DFT results

Within r2SCAN+U+rVV10, Cu4WO5 [I4] is found to have a bulk modulus of 157 GPa. Within r²SCAN, CuNa15Si16O16N16 [P1] (nonmagnetic calculation) is found to have a formation energy of -1.87 eV/atom. Within r2SCAN0, Al7AgF24 [P-1] is found to have a density of 3.62 g/cm³ and an energy above competing phases of 27 meV/atom. TiPbBa2O6 [Cm] was studied in G0W0@r2SCAN (with r2SCAN's spin-orbit coupling added), where its calculated least direct gap by G0W0 with spin-orbit coupling equals 2.50 eV and its calculated excess of the least direct gap over the band gap by G0W0 with spin-orbit coupling equals 0.00 eV. Within HSE06, MoWTeSe3 [P3m1] is found to have a calculated least direct gap of 1.19 eV, a calculated band gap with spin-orbit coupling of 0.87 eV and an energy above competing phases of 46 meV/atom. The (001) surface of HfSiAs [P4/nmm] was studied in r²SCAN, where its surface energy equals 0.82 J/m2. Within r²SCAN, SnRu3Mn2 [P-3m1] is found to have a shear modulus of 105 GPa and a Young's modulus of 268 GPa. Within r²SCAN, Sr2ScW2N6 [I4/mmm] is found to have a bulk modulus of 165 GPa. Within HSE06, Sc2TiO5 [P1] is found to have a calculated least direct gap of 5.14 eV. Within r2SCAN+rVV10, Cu2BaO4 [C2/m] is found to have a bulk modulus of 63 GPa. The (100) surface of Ba3Sc2Te2O12 [P42/mcm] was studied in r²SCAN, where its ionization potential equals 5.55 eV. Within r²SCAN, Ir2ZnS4 [Pnma] is found to have a magnetic moment of 0.00 μB/atom. Within HSE06, TaAsO4 [Pna21] is found to have a calculated band gap of 4.46 eV. Within r²SCAN, CaO4 [I4/mmm] is found to have a magnetic moment of 0.40 μB/atom. Hf3Si2C [Cmmm] was studied in r²SCAN, where its formation energy equals -0.78 eV/atom. Within r²SCAN, GaInS2 [Pmn21] is found to have a static permittivity that screens a point charge of 12.5.